- amorphous SiO₂ with 4.1×10¹⁴ OH/cm², reaction O-H* + Hf(NO3)4 → O-Hf(NO3)3* + HNO3 at a full inhibitor layer of (dimethylamino)trimethylsilane (bound by SiMe3(NMe2) + H* → SiC3H9* + C2H7N; 2.8 per nm²), 1.45 nm² cell, gas at 10 Pa: transition-state theory on ωB97M-V//r²SCAN+rVV10 (remark: not checked against measurements; one patch of a glass that a learned potential made; the slab has a lower form; with estimated vibrations) log10 of the rate constant of the reaction from the adsorbed state in s⁻¹ (250 °C) -8.9
- clean tungsten (110) surface, reaction WCl5 → WCl4* + Cl* at a full inhibitor layer of aniline (bound by aniline → C6H6N* + ½ H2; 2.0 per nm²), less one molecule per cell,, 1.48 nm² cell, gas at 10 Pa: transition-state theory on optB88-vdW//r²SCAN+rVV10 (remark: not checked against measurements; with estimated vibrations) log10 of the rate constant of the reaction from the adsorbed state in s⁻¹ (400 °C) 11.2
- clean molybdenum (110) surface, reaction [C4H9S]* + InMe3 → Me* + [C4H9S]InMe2* (InMe3 = trimethylindium) at a full inhibitor layer of butanethiol (bound by BuSH → C4H9S* + ½ H2; 5.9 per nm²), less one molecule per cell,, 1.54 nm² cell, gas at 10 Pa: transition-state theory on optB88-vdW//r²SCAN+rVV10 (remark: not checked against measurements; from a constrained structure, not a true saddle; with estimated vibrations) log10 of the rate constant of the reaction from the adsorbed state in s⁻¹ (250 °C) 9.3
- amorphous Si₃N₄ surface with 4.3 F atoms and 4.3 NH groups per nm², reaction Ru(tmm)(CO)3 → RuC7H6O3* (in which the surface's Si-N bond parts; Ru(tmm)(CO)3 = tricarbonyl(trimethylenemethane)ruthenium), 1.16 nm² cell, gas at 10 Pa: transition-state theory on optB88-vdW//r²SCAN+rVV10 (remark: r2SCAN+rVV10 missed its lab check on sticking probabilities; its edge-sharing tetrahedra may be unusually reactive; one patch of a glass that a learned potential made; the slab has a lower form; with estimated vibrations) log10 of the rate constant of the reaction from the adsorbed state in s⁻¹ (250 °C) -6.6
- amorphous Al₂O₃ with 7.2×10¹⁴ OH/cm², reaction WOCl4 → WOCl3* + Cl* (with one of the surface's O pulled off it and onto the W in the product's settled form), 1.11 nm² cell, gas at 10 Pa: transition-state theory on ωB97M-V//r²SCAN+rVV10 (remark: r2SCAN+rVV10 missed its lab check on sticking probabilities; a higher saddle may lie on the way; includes a surface proton's move; one patch of a glass that a learned potential made; other bonds change too; the slab has a lower form; with estimated vibrations) log10 of the rate constant of the reaction from the adsorbed state in s⁻¹ (250 °C) 6.3
- amorphous HfO2 with 6.7 OH per nm², reaction O-H* + Hf(MeCp)2Me(OMe) → O-Hf(MeCp)2Me* + MeOH (Hf(MeCp)2Me(OMe) = methoxo(methyl)bis(methylcyclopentadienyl)hafnium) at a full inhibitor layer of butylphosphonic acid (bound by BuPO3H2 + OH* → PC4H10O3* + H2O; 3.3 per nm²), less one molecule per cell,, 1.19 nm² cell, gas at 10 Pa: transition-state theory on rev-vdW-DF2//r²SCAN+rVV10 (remark: not checked against measurements; from a constrained structure, not a true saddle; one patch of a glass that a learned potential made; with estimated vibrations) log10 of the rate constant of the reaction from the adsorbed state in s⁻¹ (250 °C) 0.6
- clean ruthenium (0001) surface, reaction Ti(NMe2)4 → Ti(NMe2)3* + NMe2* (Ti(NMe2)4 = tetrakis(dimethylamido)titanium) at a full inhibitor layer of butanethiol (bound by BuSH → C4H9S* + ½ H2; 5.7 per nm²), less one molecule per cell,, 1.57 nm² cell, gas at 10 Pa: transition-state theory on rev-vdW-DF2//r²SCAN+rVV10 (remark: not checked against measurements; from a constrained structure, not a true saddle; with estimated vibrations) log10 of the rate constant of the reaction from the adsorbed state in s⁻¹ (250 °C) -42.3
- hydroxylated monoclinic ZrO2(-111), with 4.5 bridging OH per nm², reaction O-[C4H12NSi]* + MoO2Cl2 → O-MoOCl2(O[C4H12NSi])* at a full inhibitor layer of bis(dimethylamino)dimethylsilane (bound by SiMe2(NMe2)2 + H* → SiC4H12N* + C2H7N; 2.3 per nm²), less one molecule per cell,, 1.33 nm² cell, gas at 10 Pa: transition-state theory on rev-vdW-DF2//r²SCAN+rVV10 (remark: not checked against measurements; with estimated vibrations) log10 of the rate constant of the reaction from the adsorbed state in s⁻¹ (400 °C) -9.9